{"formula": "the reaction Ir(CH2CHCH2)(CO)3* + O* → Ir(CH2CHCH2)(CO)2* + CO2* on Ir(211) precovered with 7.7 O per nm²", "case": "1.82 nm² cell", "xc": "harmonic transition-state theory on r2SCAN+rVV10//rev-vdW-DF2", "remark": "the same calculation in rev-vdW-DF2 missed its lab check on clean surfaces' barriers; an adsorbed state may be short-lived; it may split as it lands; the barrier may be too high, as the path starts above the reactants' lowest state; a lower path, on which other bonds change too, may exist; may be too fast, as any rise to the separated fragments isn't counted", "log10 of the forward reaction rate per site in s⁻¹ at unit coverages and 200 °C": 2.6, "log10 of the forward reaction rate per site in s⁻¹ at unit coverages and 300 °C": 4.3, "log10 of the forward reaction rate per site in s⁻¹ at unit coverages and 400 °C": 5.5}
{"formula": "amorphous In-Ga oxide (In:Ga = 1:5)", "case": "O atom (bonded to 1 In and 2 Ga at 1.82 to 2.08 Å) (the lower in coupling of 2 such), defect-free, quenched sample 5", "xc": "r2SCAN", "remark": "such values missed their lab check; a learned potential made the glass", "C_Q(¹⁷O) [MHz]": 3.25, "EFG asymmetry parameter η": 0.53}
{"formula": "gaseous V(SMe)4", "case": "name: tetrakis(methanethiolato)vanadium", "xc": "binary-encounter-Bethe (BEB) theory on G0W0 levels//ωB97X-D3(BJ)", "remark": "not checked against measurements", "total ionisation cross section σ_ion for 70 eV electrons [Å²]": 33.7, "total ionisation cross section σ_ion for 100 eV electrons [Å²]": 32.0, "total ionisation cross section σ_ion for 200 eV electrons [Å²]": 24.5, "total ionisation cross section σ_ion for 500 eV electrons [Å²]": 14.0, "total ionisation cross section σ_ion for 1000 eV electrons [Å²]": 8.41}
{"formula": "Ni2Si", "sg": "Pnma", "case": "Co2Si-type structure, axes b < a < c, in tension along [001], other stresses relaxed", "xc": "r2SCAN", "lateral strain in the [100] direction at 1% elongation [%]": -0.5, "lateral strain in the [100] direction at 2.5% elongation [%]": -1.1, "lateral strain in the [100] direction at 5% elongation [%]": -1.9, "lateral strain in the [100] direction at 7.5% elongation [%]": -2.7, "lateral strain in the [100] direction at 10% elongation [%]": -3.2, "lateral strain in the [100] direction at 12.5% elongation [%]": -3.6}
{"formula": "the product complex of the gas-phase ligand exchange InH2(CH3) + AlH3 → InH3 + AlH2(CH3)", "case": "singlet", "xc": "ωB97X-D3(BJ)", "H-Al Mayer bond order (extra bond between the reactants)": 0.54, "net charge of the first reactant fragment from Hirshfeld population analysis [e]": 0.02}
{"formula": "a single Zr adatom at an A step (with a square microfacet) of Pt(111)", "xc": "r2SCAN+rVV10", "remark": "this method missed its lab check on barriers; the adatom is metastable, as it's lower once it enters or rearranges the surface; the slab's magnetism may be an artefact", "migration barrier on the upper terrace, by hopping [eV]": 0.138, "activation energy for adatom hopping along the foot of the step [eV]": 0.716, "Eex for descent of the step (from the upper edge) [eV]": 0.046, "Schwoebel barrier for exchange at the step edge (descent saddle less terrace saddle) [eV]": -0.012}
{"formula": "unsupported (1̄11) nanosheet comprising 6 cationic layers of m-ZrO₂ (P21/c)", "case": "2×1 cell, bare, doped with 1 Si for Zr per 89 Å² cell, dopants in the second cation layer", "xc": "r2SCAN+rVV10", "remark": "this method missed its lab check", "E_seg (vs. middle of the slab, negative = favorable) [eV per Si]": -0.127}
{"formula": "a free-standing (101) film of 8 cation layers cut from polar orthorhombic (Pca21) Hf0.5Zr0.5O2", "case": "polar axis c, Hf and Zr in alternate planes, with 1 HCl taken up on each face per 37 Å² cell", "xc": "PBEsol on r2SCAN+rVV10 geometries", "remark": "not checked against measurements", "energy of the parent bulk crystal relative to the bulk monoclinic (P21/c) phase [meV per cation]": 55.2}
{"formula": "distorted cubic TaN(100) without adsorbates", "case": "F atom (bonded to Ta of the surface; one of 3 alike) of reacted ClF3 (split into Cl (on Ta) and 3 × F (on Ta)), coverage 0.65 per nm²", "xc": "RPBE ΔSCF on r2SCAN+rVV10 geometries", "remark": "not checked against measurements; the thin slab distorts; the surface is metastable, as it has a lower form; the slab is probably too thin, so it may be 0.4 eV off; other products may be lower", "ΔEB(F 1s) + Φ(adsorbate-free surface), relative to the average over 3 F bonded to Cl in gaseous ClF₃ [eV]": -5.58}
{"formula": "a Si dangling bond (backed by three C) near the interface of nitrided SiO2 on the polar faces of 4H-SiC", "case": "0.7 Å into the 4H-SiC from interface 1, the Si face, (0001), of 4H-SiC against nitrided SiO2, total charge 0, reaction: Si-H + NH3 → Si-NH2 + H2", "xc": "RPBE", "remark": "one path at one site in one model; an end point may not be fully relaxed; not checked against measurements", "relative energy of the initial configuration (zero: neutral passivated defect alone + gaseous NH₃) [eV]": 1.76, "energy of the transition state with respect to a lone neutral passivated site and a free NH₃ molecule [eV]": 2.27, "relative energy of the final state (zero = neutral passivated site alone + NH₃ gas) [eV]": 2.10}
{"formula": "Na₂Si₂O₅ in non-crystalline form", "case": "reaction Si-O + HF → Si-F + H-O of one molecule with one Si-O bond, at one 1.61 Å bond picked as typical, with the attacked Si bonded to 4 O, and the leaving O to 2 Si at an angle of 162° to the bond", "xc": "transition-state theory on r2SCAN+rVV10", "remark": "not checked against measurements; a learned potential made the glass; other bonds change too; may be several orders of magnitude too high; the search is unsure in glasses with a metal; leaves out any barrier to the bond's final parting; a higher saddle may lie on the way; no tunnelling or back reaction", "base-10 logarithm of the per-bond reaction rate in s⁻¹ under equilibrium with the gas phase (p = 1 bar, T = 25 °C)": -8.5}
{"formula": "OH-functionalized Si(111) surface with one group bonded to each top-layer Si", "case": "gain peak (mostly the O-H stretch of OH bonded to Hf and Si; the lower in wavenumber of 2 such) in the infrared difference spectrum (after less before, reacting groups only, field normal to the surface, 20 cm-1 line width) of the step O-H* + HfCl4 → O-HfCl3* + HCl, 1.2 nm² cell", "xc": "r2SCAN+rVV10", "remark": "not checked against measurements; an idealized termination; the product may have lower forms", "per-cell gain in infrared absorption intensity, given as that of one equally tall line [km/mol]": 18}